r2SCAN meta-GGA gives the (10-10) surface of La3ZnAl3Si2 (space group P-62m) (18.7 Å film) an electron work function of 2.39 eV.
DFT-LDA predicts that the Mo$_{6}$Ti(100) surface (space group Fmmm, No. 69) (7.8 Å thick) has an electron work function of 4.27 eV.
DFT (PBEsol) predicts that a (001) film of V2W5 (about 14 Å thick ({310} on the underlying cubic axes), with Cr for the outermost W) has an electron work function of 3.98 eV.
r2SCAN meta-GGA predicts that the Y$_{5}$SbBi$_{4}$(100) surface (space group Immm, No. 71) (8.8 Å thick) has an electron work function of 3.87 eV.
DFT (PBEsol) gives the Ni$_{3}$Ta$_{2}$(100) surface (space group P4/nmm, No. 129) (6.3 Å thick) an electron work function of 4.31 eV.
TASK gives the (110) surface of Zr2MnCu (space group P4/mmm) (9.0 Å film) an electron work function of 3.64 eV.
DFT (PBEsol) predicts that the InZn$_{2}$La$_{2}$(100) surface (space group P4/mbm, No. 127) (7.2 Å thick) has an electron work function of 2.83 eV.
DFT (PBEsol) gives the (100) surface of La2Y2Ge2O (space group I4/mmm) (11.3 Å film) an electron work function of 2.94 eV.
DFT-LDA gives neutral antisite Sb on the Te sublattice (6-fold site) in a sheet of Bi$_{2}$Sb$_{2}$Se$_{3}$Te$_{3}$ (20 atoms per supercell) (remark: doubtful) an electron work function of 5.38 eV.
Experiment gives NbSi2 (P6222) a work function of 4.2 eV. r2SCAN+SOC predicts that the C40 niobium disilicide(11$\bar{2}$0) surface (6.4 Å thick) has an electron work function of 4.21 eV.
HSE06 hybrid DFT predicts that a (110) slab of HgGd (~13 Å thick) has an electron work function of 3.46 eV.
HSE06+D3(BJ) gives a nanosheet of VMoTe$_{4}$ (space group Cm, No. 8) (layer number N = 1) an electron work function of 5.04 eV.
DFT (PBEsol) gives the (100) surface of CaPd2Sb (space group Pnma) (11.3 Å film) an electron work function of 4.39 eV.
DFT-LDA gives a (100) film of Y2Pd2In (about 8 Å thick) an electron work function of 3.42 eV.
r2SCAN meta-GGA predicts that the NiZnYGe$_{2}$(100) surface (space group I$\bar{4}$m2, No. 119) (8.0 Å thick) has an electron work function of 4.09 eV.
r2SCAN+SOC predicts that the IST(100) surface (space group Immm, No. 71) (8.6 Å thick) has an electron work function of 4.50 eV.
HSE06 hybrid DFT gives the monoclinic tungsten diphosphide(110) surface (8.7 Å thick) an electron work function of 4.99 eV.
DFT (PBEsol) predicts that the RhRu$_{4}$Sc$_{5}$(110) surface (space group P4/mmm, No. 123) (4.5 Å thick) has an electron work function of 3.66 eV.
GAM gives the ZnCu$_{5}$Au$_{4}$(010) surface (space group C2/m, No. 12) (5.8 Å thick) an electron work function of 4.51 eV.
DFT (PBEsol) gives the AgPdSrAs$_{2}$(100) surface (space group P4/nmm, No. 129) (8.8 Å thick) an electron work function of 4.07 eV.
DFT-LDA gives a (100) slab of Ga$_{3}$ZnCa (thickness ≈ 8 Å, Sr substituted for the outermost Ca) an electron work function of 3.65 eV.
DFT-LDA gives the (101) surface of Co2ZnAl3 (space group P4/mmm) (5.5 Å film) (remark: doubtful) an electron work function of 4.27 eV.
r2SCAN+D3(BJ)-ATM predicts that a nanosheet of TaZr$_{3}$Se$_{8}$ (space group C2/m, No. 12) (layer number N = 1) has an electron work function of 5.13 eV.
HSE06 hybrid DFT gives the NiIrBaAs$_{2}$(100) surface (space group I$\bar{4}$m2, No. 119) (10.0 Å thick) an electron work function of 3.49 eV.
r2SCAN+rVV10+SOC gives the Ta$_{2}$ZrC$_{3}$(010) surface (space group C2/c, No. 15) (9.6 Å thick) an electron work function of 3.34 eV.
DFT (PBEsol) predicts that the Ga$_{4}$In$_{4}$Mg(001) surface (space group I4/mmm, No. 139) (9.4 Å thick) has an electron work function of 3.99 eV.
r2SCAN meta-GGA predicts that the PdMn$_{2}$Hf$_{3}$(110) surface (space group P4/mmm, No. 123) (4.5 Å thick) has an electron work function of 4.08 eV.
HSE06 hybrid DFT predicts that the InPd$_{2}$Ti(110) surface (space group Fm$\bar{3}$m, No. 225) (11.2 Å thick) has an electron work function of 4.25 eV.
DFT-LDA gives the (001) surface of Hf2Ir (space group I4/mmm) (20.8 Å film) an electron work function of 4.34 eV.
HISS gives the (110) surface of SnPtGe (space group F-43m) (4.4 Å film) (remark: doubtful) an electron work function of 4.62 eV.
r2SCAN+D4 gives the (100) surface of MgAgCu2 (space group I-4m2) (9.6 Å film) an electron work function of 3.97 eV.
r2SCAN+D3(BJ)-ATM gives the vanadium digermanide(11$\bar{2}$0) surface (space group P6$_{2}$22, No. 180) (8.7 Å thick) an electron work function of 4.32 eV.